TM predicts that an ordered Ga₀.₂Al₀.₈P₀.₈As₀.₂(010) slab in Cm, #8 (3.9-Å-thick slab) (remark: doubtful: it includes the strain energy of another functional's geometry) has a γ_surf of 0.8 J m⁻².